| formula | symmetry | method | volume [Å³/atom] |
|---|---|---|---|
| rhombohedral LiMnI3 | R-3 | r2SCAN+U+rVV10 | 31.0 |